Simulation summary

Crystal, Space group, Case, Method, Remark, Result
RhPd4Zn5, No. 123, "(101) surface plane, 8.9 Å film", DFT-r2SCAN, -, density of states within about 0.2 eV of the Fermi level 0.335 states/eV per atom
Fe4PdNi5, No. 47, "(110) surface plane, 4.1 Å film", DFT (LDA), -, density of states within about 0.2 eV of the Fermi level 1.186 states/eV per atom; spin polarisation near the Fermi level -66.89 %; largest spin moment on one atom 2.896 μB
ZrNb2C2, No. 71, "(100) surface plane, 4.8 Å film", DFT-r2SCAN, -, density of states within about 0.2 eV of the Fermi level 0.720 states/eV per atom
Pd4NiAl5, No. 123, "(110) surface plane, 8.5 Å film", DFT-r2SCAN, -, density of states within about 0.2 eV of the Fermi level 0.406 states/eV per atom
Zr2O, No. 164, "(11-20) surface plane, 6.5 Å film", HSE12, -, density of states within about 0.2 eV of the Fermi level 0.419 states/eV per atom
hcp Co, -, "(0001) surface plane, 13.9 Å film", DFT-PBEsol, -, density of states within about 0.2 eV of the Fermi level 0.870 states/eV per atom; spin polarisation near the Fermi level -63.56 %; largest spin moment on one atom 1.671 μB; magnetocrystalline anisotropy (positive for an easy axis) 0.021 meV/atom; orbital moment of the most magnetic element 0.071 μB
Pd4Cu3In2, No. 12, -, r2SCAN+SOC, -, density of states within about 0.2 eV of the Fermi level 0.344 states/eV per atom
GaAlAsSb, No. 8, "(010) surface plane, 10.6 Å film", r2SCAN+D3(BJ), doubtful, density of states within about 0.2 eV of the Fermi level 0.335 states/eV per atom
ScTaGa, No. 129, "(001) surface plane, 14.9 Å film", DFT-r2SCAN, doubtful, density of states within about 0.2 eV of the Fermi level 0.448 states/eV per atom
Fe3Pd5, No. 123, "(110) surface plane, 5.7 Å film", DFT-HSE06, -, density of states within about 0.2 eV of the Fermi level 0.318 states/eV per atom; largest spin moment on one atom 3.566 μB
Hf2Zn2Ga, No. 127, "(100) surface plane, 6.4 Å film", DFT-r2SCAN, -, density of states within about 0.2 eV of the Fermi level 0.566 states/eV per atom
rock-salt SnAs, Fm-3m, -, r2SCAN+rVV10, -, density of states within about 0.2 eV of the Fermi level 0.311 states/eV per atom; mean Fermi velocity 15.04 10⁵ m/s
AgSbSe3, No. 12, "(100) surface plane, 13.6 Å film", DFT-PBEsol, -, density of states within about 0.2 eV of the Fermi level 0.557 states/eV per atom
RuCrP2, No. 26, "(110) surface plane, 8.1 Å film", DFT-PBEsol, doubtful, density of states within about 0.2 eV of the Fermi level 0.650 states/eV per atom; spin polarisation near the Fermi level 8.80 %; largest spin moment on one atom 1.597 μB
Sc3Ru2Al, No. 123, "(110) surface plane, 4.6 Å film", r2SCAN+SOC, doubtful, density of states within about 0.2 eV of the Fermi level 0.554 states/eV per atom
Mg3Y3Pd2Au, -, "(10-10)-oriented slab, about 13 Å thick (on the ordered crystal's own axes), with Sc for the outermost Y", DFT-PBEsol, -, density of states within about 0.2 eV of the Fermi level 0.919 states/eV per atom
MoPtPdNi, No. 99, "(110) surface plane, 5.7 Å film", HISS+SOC, -, density of states within about 0.2 eV of the Fermi level 0.503 states/eV per atom
Ti3Zr2C2N3, No. 12, -, TASK, -, density of states within about 0.2 eV of the Fermi level 0.305 states/eV per atom
BaCu2Si, No. 194, -, optB88-vdW, -, density of states within about 0.2 eV of the Fermi level 0.401 states/eV per atom
La2BiTe, No. 141, "(101) surface plane, 11.6 Å film", optPBE-vdW, -, density of states within about 0.2 eV of the Fermi level 0.510 states/eV per atom
WRh3, Pmmn, "(100) surface, 10.8 Å film", HLE17, -, density of states within about 0.2 eV of the Fermi level 1.127 states/eV per atom
Zr3PdAu2Zn3, No. 189, "(10-10) surface plane, 19.3 Å film", vdW-DF3-opt1, -, density of states within about 0.2 eV of the Fermi level 0.795 states/eV per atom
NbPd2, -, "(110) film, about 9 Å thick", DFT-PBEsol, -, density of states within about 0.2 eV of the Fermi level 0.803 states/eV per atom
TaNiGe, No. 62, "(001) surface plane, 3.6 Å film", DFT-PBEsol, -, density of states within about 0.2 eV of the Fermi level 0.857 states/eV per atom
La2PtAs2, P63/mmc, "(10-10) surface, 15.0 Å film", DFT-PBEsol, -, density of states within about 0.2 eV of the Fermi level 0.294 states/eV per atom
Ni4AgAl5, No. 123, "(110) surface plane, 6.1 Å film", DFT-HSE06, -, density of states within about 0.2 eV of the Fermi level 0.324 states/eV per atom
SrCaAg, I4mm, "(100) surface, 5.7 Å film", EV93, -, density of states within about 0.2 eV of the Fermi level 0.842 states/eV per atom
CaMgYZn, P4mm, "(110) surface, 7.6 Å film", DFT-HSE06, -, density of states within about 0.2 eV of the Fermi level 0.706 states/eV per atom
ScRu4Sn6, No. 121, "(001) surface plane, 14.6 Å film", TM, -, density of states within about 0.2 eV of the Fermi level 0.516 states/eV per atom
Mg3Y3PtSi2, P-62m, -, HISS+SOC, -, density of states within about 0.2 eV of the Fermi level 0.203 states/eV per atom
BaAg2BiAs, No. 129, -, HSEsol, doubtful, density of states within about 0.2 eV of the Fermi level 0.258 states/eV per atom
marcasite-type RuN2, -, "(001) surface plane, 4.0 Å film", DFT-HSE06, -, density of states within about 0.2 eV of the Fermi level 0.299 states/eV per atom